First-principles data

Crystal  Symmetry  System  Theory  Remark  Result
intermetallic SrRuGa  -  (101) surface slab, thickness t ≈ 8 Å (ordered-cell indices), Ge substitution at the outermost Ga sites  MS-PBEl  -  electronic density of states near the Fermi level (within about 0.2 eV) 0.805 states/eV per atom
KSrBr3 (potassium strontium bromide)  R-3  Se-for-Br substitution, 16.7% Se substitution  r2SCAN+D4  -  cell spin magnetic moment 1 Bohr magnetons; max. atomic spin moment ms 0.519 Bohr magnetons
intermetallic AuCuIn  I4mm  -  LDA  -  electronic density of states near the Fermi level (within about 0.4 eV) 0.315 states/eV per atom
intermetallic VFe4Pt5  P4/mmm  -  PBEsol  -  incompressibility 236 GPa
ScPd2In7  I4/mmm  (100) surface, 9.0 Å film  HSE06  doubtful: it includes the strain energy of another functional's geometry  γ_surf 0.9 J/m²
TaNbWMo3  P21/m  -  r²SCAN  -  average volume per atom 16 Å^3/atom
ZrSn3S8 (zirconium tin sulfide)  Cm  -  rev-vdW-DF2  -  average volume per atom 23 Å^3/atom
LaCu2P2  -  (10-11) film, about 12 Å thick (on the ordered crystal's own axes)  PBEsol  -  electronic density of states near the Fermi level (within about 0.2 eV) 0.667 states/eV per atom
(100)-oriented BeZnGe2As4 surface  I-4  13.8 Å thick layer  PBEsol  -  electron affinity (EA) 4.4 eV
MAX-phase Zr2InN  -  C-for-N substitution, 1 out of 8  PBEsol  -  substitution energy E_sub 1.5 eV
FeIr2Pd  R3m  (11-20) surface, 8.1 Å film  PBEsol  -  calculated energy band gap 0.0 eV
Sr2SnO4 (strontium tin oxide)  Cmce  (110) facet, 13.0 Å thick layer  r²SCAN  -  γ_surf 1.3 J/m²